First-principles data

compound & symmetry & system & method & result \\
\hline
Zr$_9$Co$_7$In$_{14}$ & Fm$\bar{3}$m & - & PBE & unit-cell edge length a 13.36 Å \\
SrBiNO$_2$ & I4/mcm & pressure: 7.5 GPa & PBEsol & unit-cell edge length a 5.776 Å; cell parameter along the c axis 8.335 Å; calculated density 8.183 g/cc; average nearest-neighbor distance ⟨d$_{NN}$⟩ 2.192 Å; shortest N nearest-neighbour distance 2.084 Å; first-shell N bond distance (max.) 2.084 Å \\